Calculated properties

Formula, Symmetry, System, Functional, Remark, Result
CdS, "P63mc, hexagonal", "γ-line for a rigid shift of 1/3[2-1-10] on the (0001) plane, shuffle set", PBEsol on r2SCAN geometries, not checked against measurements, unstable SFE with out-of-plane relaxation only 547 mJ/m²
Ir(hfac)(CO) adsorbed on Ir(211), -, hfac: hexafluoroacetylacetonate, optB88-vdW//rev-vdW-DF2, the same calculation in rev-vdW-DF2 missed its lab check, "formation energy E_f with respect to solid iridium and gaseous CH4, H2O, HF and H2 8.51 eV"
bare TiN(100), -, "reaction Mo(NtBu)2(NMe2)2 → Mo(NtBu)2(NMe2)* + NMe2* (Mo(NtBu)2(NMe2)2 = bis(tert-butylimido)bis(dimethylamido)molybdenum) at a full inhibitor layer of butanal (bound by butanal → C4H7O* + ½ H2; 5.6 per nm²), less one molecule per cell,, 1.78 nm² cell", r2SCAN+rVV10, not checked against measurements; an unconfirmed saddle, "transition-state level, with the zero of energy at the separated reactants 1.33 eV; barrier height measured from the adsorbed state 2.16 eV; ΔETS = ETS(with inhibitor) − ETS(without inhibitor), best site on each surface 4.35 eV"
clean (110) surface of tungsten, -, "reaction HfCl4 → HfCl3* + Cl* at a full inhibitor layer of trichloro(propyl)silane (bound by Si(nPr)Cl3 → SiC3H7* + 3 Cl*; 1.3 per nm²), 1.48 nm² surface unit cell, gas-phase pressure of 10 Pa", transition-state theory on optB88-vdW//r2SCAN+rVV10, "not checked against measurements; from a constrained structure, not a true saddle; the inhibitors move aside, over an unknown barrier; with estimated vibrations", "base-10 logarithm of the per-site net rate in s⁻¹ at 150 °C, assuming no competing reactions 4.2; base-10 logarithm of the per-site net rate in s⁻¹ at 250 °C, assuming no competing reactions 3.8; base-10 logarithm of the per-site net rate in s⁻¹ at 350 °C, assuming no competing reactions 1.2"
free pair of neutral manganese and nickel atoms, -, "lowest-energy state found, with respect to the isolated atoms", scalar-relativistic LDA, not checked against measurements, pair interaction energy at an interatomic distance of 2 Å -3.391 eV
O_N at the 180° domain wall parallel to (21-30) in hexagonal wurtzite AlN, -, "IDB* kinked at intervals of 2½ cells, wall step carried by those kinks, +4% equibiaxial strain normal to P, charge +1, areal defect density on the wall of 1 per 83 Å²", PBEsol on r2SCAN+rVV10 geometries, "not checked against measurements; uncorrected for its images' field, which can attract the wall", "barrier to the wall stepping through the defect in the more favorable direction 0.446 eV; Eb (wall step through the defect, harder direction) 0.446 eV; overall energy barrier for the domain wall to pass the defect, easier direction 0.678 eV; overall energy barrier for the domain wall to pass the defect, harder direction 0.714 eV"
a-InGaZnO4 (cooling rate 270 K/ps), -, "O atom (bonded to 2 In and 2 Zn; 3.19 Å from the defect) at an O vacancy (charge 0; the missing O was bonded to 1 In, 1 Ga and 1 Zn; nearest metals Ga at 1.6 Å, In at 2.4 Å, Zn at 2.5 Å, Zn at 2.8 Å and In at 3.0 Å)", HSE06 on r2SCAN geometries, such values missed their lab check; a learned potential made the glass; it may ionize in a larger cell, C_Q(¹⁷O) -3.37 MHz
a-In–Ga–Zn–O with cation ratio In:Ga:Zn = 10:1:1, -, "O atom (bonded to 3 In and 1 Ga; 2.84 Å from the defect) at interstitial H (charge +1; as a hydroxyl; nearest metals In at 2.6 Å, In at 2.6 Å, Ga at 2.7 Å, In at 3.1 Å and Zn at 3.2 Å)", r2SCAN meta-GGA, such values missed their lab check; a learned potential made the glass, C_Q(¹⁷O) -2.16 MHz; asymmetry parameter of the nuclear quadrupole interaction 0.59
reaction Al(Me-amd)(C2H5)2* → Al(Me-amd)(C2H5)* + C2H5* on Al-terminated RuAl(100), -, "Me-amd: N,N'-dimethylacetamidinate", r2SCAN+rVV10//rev-vdW-DF2, the same calculation in rev-vdW-DF2 missed its lab check, "intrinsic activation energy of the surface step, from the adsorbed reactant 1.05 eV; energy of the activated complex relative to the reactant in the gas phase -1.05 eV"
HfSi, "Pnma, orthorhombic", chlorine interstitial defect (Cl_i), RPBE + defect scattering theory, "not checked against measurements; only the initial slope, as a whole at.% may add far less; spin-orbit coupling would change it", direction-averaged residual resistivity per atomic percent in the dilute limit 62.3 μΩ cm per at.%
a-In–Ga–Zn–O with cation ratio In:Ga:Zn = 1:3:6, -, "H atom (neighbours Zn at 1.70 Å (which has 3 O), Zn at 1.71 Å (3 O); nearest O at 2.73 and 2.79 Å) at an O vacancy holding one H (charge 0; as H on metal; the missing O was bonded to 4 Zn; nearest metals Zn at 2.0 Å, Zn at 2.0 Å, Zn at 2.0 Å, Zn at 2.2 Å and Zn at 3.2 Å)", HSE06 on r2SCAN geometries, not checked against measurements; a learned potential made the glass; it may ionize in a larger cell; this form is never the stable one in HSE06, ¹H isotropic hyperfine coupling constant 99 MHz; principal value of A(¹H) with the smallest magnitude 95.0 MHz; principal ¹H hyperfine coupling constant of intermediate magnitude 97.0 MHz; largest-magnitude eigenvalue of the ¹H hyperfine matrix 105 MHz
amorphous TiO2 with 4.1 OH per nm², -, "reaction O-H* + MoCl5 → O-MoCl4* + HCl at a full inhibitor layer of butanethiol (bound by BuSH + OH* → C4H9S* + H2O; 2.7 per nm²), less one molecule per cell,, 1.46 nm² cell, gas at 10 Pa", transition-state theory on r2SCAN+rVV10, "not checked against measurements; from a constrained structure, not a true saddle; one patch of a glass that a learned potential made; other bonds change too; the separated products may be too high; the true top may be higher; with estimated vibrations", "base-10 logarithm of the per-site net rate in s⁻¹ at 250 °C, assuming no competing reactions -0.7; base-10 logarithm of the per-site net rate in s⁻¹ at 400 °C, assuming no competing reactions 0.8; base-10 logarithm of the per-site net rate in s⁻¹ at 550 °C, assuming no competing reactions 0.4"
gas-phase reaction MoCl(OiPr)4 → Mo(OiPr)4 + Cl, -, -, r2SCAN-D4//PBE0-D3(BJ), a ground state's spin is unsure, BDE at 298 K 357.7 kJ/mol
"adsorption structure of Mo(CO)6 on unterminated cubic TaN(100), distorted", -, "molecular adsorbate, areal density 0.65 nm⁻²", vdW-DF2, "the thin slab distorts; the surface is metastable, as it has a lower form", shortest C(adsorbate)-Ta(surface) bond length 2.06 Å
(2×1)-reconstructed Si(100) carrying one Cl on every dimer atom, -, "etch step Cl2(g) → Cl (near the surface, with no covalent bond to it) + Cl (on a further Si), with none of the surface's bonds parted (the first reaction of Cl2 near the Si-Ge back bond of (*Ge)SiCl3; once the site has reacted with 2 Cl2; Ge in place of three of the site's Si neighbours), cell area 1.18 nm²", r2SCAN+rVV10, includes the strain of a crowded layer; the product is barely a minimum, "zero-point contribution to the reaction energy, referenced to the separated reactants and taken to the product 0.01 eV"
reaction Mo((CH3)3CN)2(N(CH3)2)2* → Mo((CH3)3CN)2(N(CH3)2)* + N(CH3)2* on Mo(110) precovered with 9.1 O per nm², -, A = 1.75 nm², harmonic transition-state theory on r2SCAN+rVV10//rev-vdW-DF2, "the same calculation in rev-vdW-DF2 missed its lab check on clean surfaces' barriers; the saddle has no imaginary mode on a rigid slab; may be too fast, as any rise to the separated fragments isn't counted", "common logarithm of the reaction probability per surface collision from the gas phase at 300 °C, layer blocking not included 0.0"
decomposition of adsorbed CNH2 to adsorbed NH2 and adsorbed atomic carbon on Co/Si-terminated CoSi(100), -, -, harmonic transition-state theory on optB88-vdW//rev-vdW-DF2, the same calculation in rev-vdW-DF2 missed its lab check on barriers; the surface itself rearranges, log10 of the backward rate constant in site⁻¹ s⁻¹ at 300 °C and unit coverages 1.7
interstitial H in amorphous In-Ga-Zn oxide (In:Ga:Zn = 1:3:2), -, "charge -1, with H bonded to Zn at 1.61 Å, In at 2.06 Å, and 2.35 Å from the nearest O", r2SCAN meta-GGA, a learned potential made the glass; this method's wavenumbers just missed their lab check, harmonic ν_max of H 1565 cm^-1; QTAIM charge of H -0.44 e
a-In–Ga–Zn–O with cation ratio In:Ga:Zn = 5:1:6, -, "O atom (neighbours Zn at 1.94 Å (which has 5 O), In at 2.04 Å (6 O), In at 2.18 Å (4 O); 3.98 Å from the defect) at an O vacancy (charge 0; the missing O was bonded to 2 In, 1 Ga and 1 Zn; nearest metals Ga at 1.6 Å, In at 1.8 Å, Zn at 2.3 Å, In at 2.7 Å and In at 3.5 Å), broadening = 1 eV, energy calibrated to expt. ZnO peak", LAK with a full core hole on r2SCAN geometries, not checked against measurements; a learned potential made the glass, "O K-edge absorption intensity at the top of peak 1 of 4 (as a cross section) 0.81 Mb; O K-edge XANES peak height (absolute cross section, 2nd of 4 peaks) 0.79 Mb; σ_peak (O K-edge XAS, peak 3 of 4) 0.55 Mb; O K-edge absorption cross section at the 4th of 4 peaks 0.52 Mb"
polar orthorhombic (Pca21) ZrO2 with Ge on 6.25% of the cation sites, -, "(001) film at 0% biaxial strain, one quasi-random Zr30Ge2O64 cell, uniform polarization reversal through the tetragonal structure", r2SCAN+rVV10, -, mean anion displacement relative to the cations 0.473 Å; effective charge per anion over the polarisation reversal path -1.94 e
quartz-type GeO2, -, ruthenium interstitial defect (Ru_i), DD-RSH-CAM, a lower state may be missing; a further charge may be stable; this method missed its lab check, lower limit of the stable charge states 0.00 e
reaction Mo(Cp)* → Mo(cyclo[CCHCHCHCH])* + H* on Si-terminated hexagonal MoSi2(10-11), -, -, r2SCAN+rVV10//rev-vdW-DF2, this method puts whole depositions too far uphill, reaction energy at infinite separation of the adsorbed species -0.16 eV
gas-phase protolysis Ir(MeCp)(cod) + HI → Ir(cod)I + MeCpH, -, "MeCpH: 1-methylcyclopentadiene, cod: 1,5-cyclooctadiene", r2SCAN-D4//ωB97X-D3(BJ), the same calculation in ωB97M-V missed its lab check on transition metals' reaction enthalpies, molar reaction enthalpy ΔrH at T = 298 K 66.5 kJ/mol
Ge in place of one Sc atom in the top plane of the Sc-terminated ScSi(010) surface, -, axes c < a < b, r2SCAN+rVV10 on rescaled rev-vdW-DF2 geometries, "the same calculation in rev-vdW-DF2 missed its lab check on pure metals; run without spin, though it may be magnetic", substitutional energy of Ge at the Sc site (μ_Ge and μ_Sc from the pure solids) 2.30 eV
the reaction CHCCHO* → CHCCH* + O* on Cu(111), -, -, rev-vdW-DF2, this method missed its lab check, "intrinsic activation energy of the surface step, from the adsorbed reactant 1.73 eV; energy of the activated complex relative to the reactant in the gas phase -0.04 eV"
amorphous Ga2O3, -, "Ga atom (with a share of the trapped electrons; neighbours O at 1.96, 1.97, 1.98 and 2.17 Å; nearest metal Ga at 2.52 Å; 1.72 Å from the defect) at an O vacancy (charge 0; the missing O was bonded to 3 Ga; nearest metals Ga at 1.3 Å, Ga at 1.7 Å, Ga at 2.4 Å, Ga at 3.3 Å and Ga at 3.7 Å)", r2SCAN meta-GGA, a learned potential made the glass, increase in s-electron count within the atomic sphere relative to the same atom without the defect 0.09
reaction CoCp2* + O* → Co(cyclo[CCHCHCHCH])(Cp)* + OH* on Co(0001), -, -, optB88-vdW//rev-vdW-DF2, this method puts whole depositions too far uphill, reaction energy at infinite separation of the adsorbed species -1.15 eV
a-In–Ga–Zn–O with cation ratio In:Ga:Zn = 3:1:2, -, "O atom (neighbours Zn at 2.08 Å (which has 4 O), In at 2.17 Å (5 O), In at 2.25 Å (6 O), In at 2.27 Å (6 O); 2.4 Å from the defect) at interstitial H (charge 0; as H on metal; nearest metals In at 2.4 Å, Zn at 2.7 Å, Zn at 2.8 Å, Zn at 3.0 Å and In at 3.1 Å)", LAK on r2SCAN geometries, a learned potential made the glass; the structure isn't a minimum in HSE06; this form is never the stable one in HSE06, A_iso(¹⁷O) -30.2 MHz; ¹⁷O HFC tensor principal value of least magnitude -17.1 MHz; principal ¹⁷O HFCC (middle in magnitude) -17.2 MHz; principal value of A(¹⁷O) with the largest magnitude -56.1 MHz
bulk Ge (Fd-3m) containing Sb_Ge defects at a site fraction of 0.781% (3.4×10²⁰ cm⁻³), -, "neutral dopants on a regular lattice, r2SCAN cell of the dopant-free crystal, SOC off, L valley used for the CBM", LAK on r2SCAN geometries, not checked against measurements, number of delocalised electrons contributed per dopant 1
"substrate-free HfO2 film 5 cation layers thick, cut parallel to the (101) plane of the tetragonal P42/nmc crystal", -, "planes indexed using lattice constants 3.6, 3.6, 5.2 Å, surface oxygen replaced by NH, 4 on each face of the 45 Å² cell", one-shot HSE06 on r2SCAN+rVV10 orbitals and geometries, not checked against measurements; it may have no barrier to the lower form; sensitive to the arrangement of H; only metastable; the k-mesh can miss a band edge, Eea relative to the bulk conduction-band edge (mean of both sides) 0.40 eV
a-In–Ga–Zn–O with cation ratio In:Ga:Zn = 2:1:2, -, "In atom (bonded to 5 O at 2.04 to 2.36 Å), defect-free, melt-quenched sample 3", LAK on r2SCAN geometries, "such values missed their lab check, which had only other elements; a learned potential made the glass", ¹¹⁵In NMR quadrupolar coupling parameter C_Q -191 MHz
"TiCl4 adsorbed on bare Ge(100), with buckled dimers (p(2×2))", -, "coverage 0.78 per nm², intact", RPA@PBEsol//r2SCAN+rVV10, not checked against measurements, ΔE_ads (negative means binding) -1.15 eV